Mg4Ac4Ge4IBr3 in #6 by B3PW91 (remark: doubtful: it includes the strain energy of another functional's geometry) -> energy of mixing from MgAcGeBr and MgAcGeI in the R-3m structure 0.437 meV/atom